## monoclinic HfO2, nitrogen-zirconium pair (N(i)–Zr(Hf)), charge state 0, total spin 1/2, approximate point group C1
hybrid DFT (HSE06) results
remark: this charge is never the stable one
net spin on all the Hf atoms: -0.01 electrons
net spin on all the N atoms: 0.70 electrons
net spin on all the O atoms: 0.31 electrons
net spin on all the Zr atoms: 0.00 electrons